Calculated properties

crystal & symmetry & system & functional & remark & result \\
\hline
reaction AlH3(N(CH3)3)* → AlH2(N(CH3)3)* + H* on Al/Ir-terminated IrAl(110) precovered with 15.6 Ir per nm² & - & periodic surface cell of 1.02 square nanometres & r2SCAN+rVV10//rev-vdW-DF2 & the same calculation in rev-vdW-DF2 missed its lab check on clean surfaces' barriers; a bond is so stretched that an adsorbate may be little more than its pieces; an adsorbed state may be short-lived; it may split as it lands & activation energy from the adsorbed reactant 0.21 eV \\
gas-phase dissociation Sn(hmds)(OH) → Sn(hmds) + OH & - & hmds: bis(trimethylsilyl)amido & PBE0-D3(BJ)//ωB97X-D3(BJ) & not checked against measurements & energy required to break the bond at T = 0 K 3.87 eV \\
Q³ α-cristobalite SiO$_{2}$(101) surface (4.9 SiOH nm⁻²) & - & band of the O-H stretch of OH bonded to Ge (one mode per cell) at the reacting site after the step Ge-O-H* + HfCl4 → Ge-O-HfCl3* + HCl (earlier: GeCl4 binds at O-H and loses Cl as HCl, then H2O replaces the grafted group's Cl with OH, releasing HCl (three times)), slab model with a cell area of 1.6 nm² & GGA-PBEsol & not checked against measurements; the product may have lower forms & I$_{IR}$ per cell (E ⊥ surface) 16 km/mol \\
gaseous SiF2(NEt2) & - & name: (diethylamido)difluorosilicon & G0W0@ωB97X-D3(BJ)//ωB97X-D3(BJ) & not checked against measurements & electron binding energy of occupied level 1, numbered downward from the highest with degenerate levels taken together 8.4 eV; electron binding energy of occupied level 2, numbered downward from the highest with degenerate levels taken together 9.3 eV; electron binding energy of occupied level 3, numbered downward from the highest with degenerate levels taken together 10.1 eV; electron binding energy of occupied level 4, numbered downward from the highest with degenerate levels taken together 12.5 eV; electron binding energy of occupied level 5, numbered downward from the highest with degenerate levels taken together 12.8 eV; electron binding energy of occupied level 6, numbered downward from the highest with degenerate levels taken together 13.4 eV \\
H_i near the h-BN/1L-MoS$_{2}$ interface & - & 3.6 Å into the h-BN from interface 2, bonded to 1 N at charge +1, bonded to 2 B at charge -1, Fermi level at the VBM of monolayer MoS2, against H2 molecules & HISS & one site in one model; includes a wider rearrangement of the stack; not converged with the cell's size; not checked against measurements & formation energy, charge state -1 4.99 eV \\
adsorbate-free rutile-type GeO$_{2}$(110) & - & ordered monolayer of the sulfonic acid C10H5F17O3S (R-SO3H → RSO3* + H*, R = 1H,1H,2H,2H-perfluorodecyl, H* on a surface anion), 2.8 molecules per square nanometre, with 1 in the computational cell & optB88-vdW on rev-vdW-DF2 geometries & this kind of calculation missed its lab check; sensitive to the slab's thickness; such changes were mostly too negative & coating-induced vacuum level shift without band bending -0.97 eV \\
amorphous HfO$_{2}$ film on amorphous In$_{3}$GaZn$_{2}$O$_{8}$ & - & O atom (bonded to 1 H at 0.98 Å, 1 Ga at 2.11 Å, 1 In at 2.24 Å and 1 Hf at 2.33 Å; bonded to the added H; 1.9 Å into the amorphous In3GaZn2O8 from the interface) at N on O's site with added H (charge +5; spin moment 1 μB; 1.8 Å into the amorphous In3GaZn2O8 from the interface) in a stack & PBEsol ΔSCF on HSE06 geometries & atoms' shifts narrowly missed their lab check; one small model of the interface; includes a wider rearrangement of the stack; atoms move off their sites & initial-state component of the O 1s CLS vs. the same atom in the defect-free cell 1.65 eV; final-state relaxation contribution to the O 1s BE shift vs. the same atom with no defect 0.58 eV \\
dissociation of adsorbed HCOOH into CHOH* and O* on Ru(0001) bearing 1.3 1,5-cyclooctadiene per nm² & - & 1.59 nm² cell, cod: 1,5-cyclooctadiene & harmonic transition-state theory on rev-vdW-DF2 & this method missed its lab check on clean surfaces' barriers; any barrier to entering the layer is left out & log10(s$_{r}$) at 300 °C, with s$_{r}$ the reactive sticking coefficient without blocking by the layer -3.4 \\
Al(C$_{2}$H$_{5}$)F* → AlF* + C$_{2}$H$_{5}$* on Al-terminated Ni$_{2}$Al$_{3}$(10$\bar{1}$1) & - & - & harmonic transition-state theory on r2SCAN+rVV10//rev-vdW-DF2 & the same calculation in rev-vdW-DF2 missed its lab check on barriers; the barrier may be too low, as DFT didn't follow the whole path & log10(k$_{1}$/s⁻¹), forward step, T = 200 °C 7.9; log10(k$_{1}$/s⁻¹), forward step, T = 300 °C 8.7; log10(k$_{1}$/s⁻¹), forward step, T = 400 °C 9.2; base-10 logarithm of the per-site reverse rate constant in s⁻¹ at 300 °C and unit coverages 6.1 \\
non-crystalline In–Ga–Zn oxide with [In]:[Ga]:[Zn] = 3:2:1 & - & O atom (of a hydroxyl; neighbours Ga at 1.87 Å (which has 4 O), In at 2.18 Å (6 O); H at 1.028 Å; 1.03 Å from the defect) at interstitial H (charge +1; as a hydroxyl; nearest metals Ga at 2.3 Å, Zn at 2.5 Å, Ga at 2.7 Å, In at 2.7 Å and Ga at 3.0 Å) & LAK ΔSCF on r2SCAN geometries & a learned potential made the glass; without the cell's charged background, about 0.2 eV higher per unit of positive charge & O 1s core-level binding energy shift relative to the O average in the defect-free film 1.26 eV \\
SiHCl$_{3}$ adsorbed on Si-terminated tetragonal WSi$_{2}$(112) precovered with 4.0 N(CH$_{3}$)$_{2}$ per nm² & - & periodic surface cell of 1.24 square nanometres & r2SCAN+rVV10//rev-vdW-DF2 & the same calculation in rev-vdW-DF2 missed its lab check on clean surfaces & E$_{ads}$ (negative if bound) -0.39 eV; adsorption energy relative to that on the clean surface (positive = destabilized) 0.02 eV \\
vanadium-doped P6₃mc ZnO with 1.39% substitution on the zinc sublattice (5.9×10²⁰ dopant atoms/cm³) & - & neutral dopants on a regular lattice, r2SCAN cell of the dopant-free crystal, SOC off & TASK on r2SCAN geometries & the same calculation in HSE06 missed its lab check & ε$_{F}$ − ε$_{v}$ 2.846 eV; blue shift of the absorption edge 0.870 eV; optical effective mass of electrons m*$_{opt}$ 0.409 m0; unscreened plasma frequency 1.41 eV \\
amorphous-phase SrTiO$_{3}$ & - & reaction Sr-O + HF → Sr-F + H-O of one molecule with one Sr-O bond, one 2.55 Å bond, chosen for its low-lying saddle point, between the attacked Sr (bonded to 6 O) and the leaving O (bonded to 1 Ti and 3 Sr, at 93°, 100° and 143° to the bond) & PBE0-D3(BJ) on r2SCAN+rVV10 geometries & a learned potential made the glass & theoretical Γ-point band gap of the cell before the molecule is introduced 5.50 eV \\
α-alumina & R$\bar{3}$c, rhombohedral & $\mathrm{Ni_{Al}}$, charge state -1, 2 unpaired electrons & HSE06 (partly with r2SCAN force constants) + T-matrix & not checked against measurements; the defect's scattering is probably a little low; a charged defect's resonance can depend on the cell's size; leaves out scattering by the defect's spin or reorientation & lowest resonance frequency in phonon scattering from the phase shifts, including broad resonances 7.4 THz \\
adsorbate-free rutile-type SnO$_{2}$(110) & - & ordered monolayer of the carboxylic acid C7H5F9O2 (R-COOH → RCOO* + H*, R = 1H,1H,2H,2H-perfluorohexyl, H* on a surface anion) & rev-vdW-DF2 & this kind of calculation missed its lab check; sensitive to the slab's thickness & energetically most favorable coverage on a per-molecule basis (out of 1.86, 2.33 and 3.11) 1.86 molecules/nm² \\
gas-phase ligand-exchange reaction Ta(CH$_{3}$O)$_{5}$ + Si$_{2}$H$_{6}$ → TaH(CH$_{3}$O)$_{4}$ + CH$_{3}$OSiH$_{2}$SiH$_{3}$ & - & - & transition-state theory with Eckart tunneling on ωB97M-V//ωB97X-D3(BJ) & not checked against measurements & log₁₀ reaction probability per collision (100 °C, high-pressure limit) -10.3; log₁₀ reaction probability per collision (200 °C, high-pressure limit) -9.5; log₁₀ reaction probability per collision (300 °C, high-pressure limit) -8.9; log₁₀ reaction probability per collision (400 °C, high-pressure limit) -8.5 \\
H/4H-SiC(000$\bar{1}$) (1 ML, atop C) & - & O atom (bonded to C and Si of the surface) of adsorbed atomic O, 1.02 nm⁻² coverage & HSE06 ΔSCF on r2SCAN+rVV10 geometries & not checked against measurements; at best metastable, as a reacted form is lower; a bond of the surface opens & ΔE$_{B}$(O 1s) relative to O bound to 2 H in H$_{2}$O(g) -5.31 eV \\
H-covered Ge(111) with one adatom bound to each topmost Ge & - & etch step (*Ge)GeF3 → *GeF + GeF2(g) (GeF2 leaving; once the site has reacted with 2 HF), lateral cell size: 1.25 nm² & r2SCAN+rVV10 & may include the relief of strain in an etched pit & ZPE correction to the reaction energy, separated products -0.06 eV \\
InGaZnO$_{4}$:Te (R3m, 11.1% substitution on the In site, [Te] = 1.4×10²¹ cm⁻³) & - & non-SOC calculation, crystal with distinct Ga and Zn layers, ordered array of charge-neutral dopants, local symmetry C$_{s}$, undoped lattice constants from r2SCAN & TASK on r2SCAN geometries & not checked against measurements; another form is close in energy, and other methods may prefer it & theoretical mean energy of the in-gap impurity band above the valence band maximum 0.67 eV; theoretical lower edge of the in-gap impurity band relative to the VBM 0.49 eV; theoretical in-gap impurity band maximum above the valence band edge 0.70 eV; filling fraction of the dopant-induced band in the gap 100 %; Te contribution to the impurity band in the band gap 25 %; weight of the in-gap impurity band on the neighbors of Te 60 % \\
second transition state in the aqueous cleavage of the Si-H bond of SiH(GeH3)(OH)-H (a cluster model of SiGe) by water & - & 3 further explicit waters, in pure water, associative path; at this point: Si-H breaks and H transfer & B3LYP-D4/C-PCM & - & r(Si–H_leaving) 1.716 Å; imaginary frequency (absolute value) 1001 1/cm \\
amorphous-phase GeSe$_{2}$ & - & reaction Ge-Se + HBr → Ge-Br + H-Se of one molecule with one Ge-Se bond, for one 2.44 Å Ge–Se bond selected for low product energy, attacked Ge coordinated by 2 Se, leaving Se by 2 Ge, Ge–Se–Ge angle 94° & r2SCAN+rVV10 & not checked against measurements; a learned potential made the glass & pre-reaction complex (PRC) formation energy from the free gas molecule and the empty glass host -0.10 eV \\
amorphous In-Ga-Zn oxide (In:Ga:Zn = 5:1:6) & - & Zn atom (bonded to 4 O at 1.94 to 2.15 Å), defect-free, quenched sample 5 & r²SCAN & such values missed their lab check; a learned potential made the glass & ⁶⁷Zn quadrupole coupling C_Q (eQV_zz/h) 21.6 MHz; EFG asymmetry parameter η 0.19 \\
HfO$_{2}$:(Sc,W) in the polar Pca2₁ phase, on 12.5% and 6.25% of cation sites respectively & - & zero stress, single Hf$_{26}$Sc$_{4}$W$_{2}$O$_{64}$ SQS, homogeneous polarization switching via Pbcm, O ions crossing the cation planes & r2SCAN+rVV10 & - & V‡ per cation site 32.07 Å3; theoretical VBM–CBM gap (at the transition state) 2.5 eV \\
cubic Y2O3 & Ia-3 & interstitial H next to interstitial O, charge +1, C1 symmetry, local vibrational mode: the 4th highest of 4, a bend or wag of H across its bond to O & r²SCAN & the structure may be metastable in r2SCAN & fractional contribution of the defect's hydrogen atom to the kinetic energy of the mode 0.94; modal KE fraction (O neighbour, 0.99 Å from defect H) 0.03; vibration angle of the defect's H atom from a ⟨110⟩ direction 2 deg \\
the gas-phase ligand exchange MoHCp(CO)3 + AlCl3 → MoHCl(CO)3 + AlCpCl2 & - & - & PW6B95-D3(BJ)//ωB97X-D3(BJ) & not checked against measurements & enthalpy change of the reaction at 298 K 178.2 kJ mol⁻¹ \\
gas-phase silylation Cu(dmap)2 + Si2H6 → Cu(SiH3)(dmap) + SiH3OCH(CH2N(CH3)2)(CH3) & - & dmap: 1-dimethylamino-2-propoxide & PBE0-D3(BJ)//ωB97X-D3(BJ) & not checked against measurements & enthalpy change of the reaction at 298 K 23.0 kJ mol⁻¹ \\
fluorinated monoclinic HfO2(001), with 7.6 bridging F per nm² & - & surface Hf atom (bonded to 4 O and 2 F, and to O of the adsorbate; 1.0 Å below the adsorbate-free surface's top heavy atom) beside intact adsorbed acetic acid, coverage 0.95 per nm² & r2SCAN ΔSCF on r2SCAN+rVV10 geometries & its lab check passed, but had no case like this; one of several forms of this termination; the surface is metastable, as it has a lower form; its calibration, in a metal, may not carry over; less sure for a transition metal in a compound & E$_{B}$(Hf 4f7/2) (adsorbate-free surface E$_{vac}$ = 0, calibrated to one experimental line) 22.85 eV \\
elementary step Mo(CH$_{2}$CHCH$_{2}$)$_{4}$* → Mo(CH$_{2}$CHCH$_{2}$)$_{3}$(CH$_{2}$CHCH)* + H* on H-covered Mo(110) with 11.4 preadsorbed H atoms per nm² & - & periodic surface cell of 1.75 square nanometres & r2SCAN+rVV10//rev-vdW-DF2 & the same calculation in rev-vdW-DF2 missed its lab check on clean surfaces' barriers; it binds differently on the clean surface & change in transition-state energy from the clean surface, with both energies relative to the gas 0.62 eV \\
amorphous In-Zn oxide (In:Zn = 2:1) & - & In atom (bonded to 5 O; 2.85 Å from the defect) at interstitial H (charge +1; as a hydroxyl; nearest metals Zn at 2.5 Å, In at 2.6 Å, In at 2.6 Å, Zn at 2.7 Å and In at 2.8 Å) & HSE06 on r2SCAN geometries & such values missed their lab check, which had only other elements; a learned potential made the glass & ¹¹⁵In quadrupolar coupling constant C_Q 80 MHz \\
ZnMgSe$_{2}$ & P$\bar{4}$m2, tetragonal & $\mathrm{Mo_{i}}$, alloy with ordered site occupancies & HSE & a lower state may be missing; less sure for a partly filled d or f shell; the host's gap may be too narrow; this method missed its lab check & trap level E$_{t}$ − E$_{v}$ (+3/+2) 0.81 eV; trap depth E$_{c}$ − E$_{t}$ (+3/+2) 2.14 eV; trap level E$_{t}$ − E$_{v}$ (+2/+1) 1.61 eV; trap depth E$_{c}$ − E$_{t}$ (+2/+1) 1.34 eV; trap level E$_{t}$ − E$_{v}$ (+1/0) 2.57 eV; trap depth E$_{c}$ − E$_{t}$ (+1/0) 0.38 eV \\
Ga-Zn-O in the amorphous phase (Ga:Zn at. ratio 2:1) & - & O atom (neighbours Ga at 1.81 Å (which has 4 O), Zn at 1.94 Å (4 O), Zn at 1.96 Å (3 O); 2.27 Å from the defect) at an O vacancy (charge +1; the missing O was bonded to 2 Ga and 2 Zn; nearest metals Zn at 1.8 Å, Zn at 1.8 Å, Ga at 2.1 Å, Ga at 2.4 Å and Ga at 3.5 Å) & r²SCAN & a learned potential made the glass; this form is never the stable one in HSE06 & atomic s spin population ρ$_{s}$ in the PAW sphere 0.009 electrons; p contribution to the atom's net spin in its projector augmented-wave (PAW) sphere 0.045 electrons \\
In-Ga-O in the amorphous phase (In:Ga at. ratio 1:2) & - & 48 Ga atoms, sample 3, generated by quenching, no defect introduced & r²SCAN & such values missed their lab check; a learned potential made the glass & mean abs(C_Q) of Ga-71 over all sites 17.0 MHz; average absolute ⁷¹Ga NQCC (C_Q) across the 26 sites bonded to 4 O atoms 17.4 MHz; average absolute ⁷¹Ga NQCC (C_Q) across the 18 sites bonded to 5 O atoms 17.4 MHz; average absolute ⁷¹Ga NQCC (C_Q) across the 4 sites bonded to 6 O atoms 11.9 MHz \\